GaP (I4mm, No. 107) / OFR2 / average DOS within approximately ±0.2 eV of the Fermi level 0.361 states/eV per atom / ⟨v$_{F}$⟩ 8.222 10⁵ m/s
NbWSSe$_{3}$ (P3m1, No. 156), ε$_{biax}$ = +0.8% in the (0001) plane / DFT-LDA / average DOS within approximately ±0.2 eV of the Fermi level 0.519 states/eV per atom
MgHfZnGa (Pmmm), +2.25% biaxial strain in the (010) plane, other dimensions held / AM05 / average DOS within approximately ±0.2 eV of the Fermi level 0.347 states/eV per atom / ⟨v$_{F}$⟩ 6.213 10⁵ m/s / strain energy 11.40 meV atom⁻¹ / average in-plane normal stress (+ tensile, − compressive) 4.525 GPa
Sr2Fe2OS2Cl2 (I4/mmm), -1% uniaxial strain along [001] / r²SCAN / average DOS within approximately ±0.2 eV of the Fermi level 0.337 states/eV per atom / spin polarization near the Fermi level -99.06 % / highest spin moment of any atom 3.505 μB / strain energy 0.525 meV atom⁻¹ / σ$_{uniaxial}$ (tensile > 0) -0.878 GPa